Calculated properties

| formula | system | theory | remark | transition level above valence band of amorphous InGa3Zn2O8 (+2/-1) [eV] |
|---|---|---|---|---|
| N_O point defect close to the interface of amorphous HfO2 on amorphous InGa3Zn2O8 | 4-coordinated site (all Hf) in amorphous HfO2, 5.5 Å away from interface 1 | HISS | one site in one model; includes a wider rearrangement of the stack; the same calculation in HSE06 missed its lab check | 3.22 |